LiBa2AlSi2 [P-4m2]
functional: DFT-PBE
density: 3.87 g cm⁻³
decomposition energy (negative if stable): -12 meV per atom
cohesion energy: 3.38 eV atom⁻¹
Fermi-level density of states: 0.15 per eV per atom

Zn2NiO4 [Imma]
functional: DFT-PBE
density: 5.70 g cm⁻³
decomposition energy (negative if stable): 48 meV per atom
cohesion energy: 3.85 eV atom⁻¹
Fermi-level density of states: 0.39 per eV per atom